Calculations on ordered Hf0.6Zr0.4N (I4/mmm, tetragonal) (+2.25% shear deformation between [100] and [001]) with PBEsol yield a mean nearest-neighbor separation of 2.240 Å, a shortest Hf–neighbor distance in the first coordination shell of 2.227 Å and a maximum first-shell Hf–neighbour separation r_max of 2.257 Å.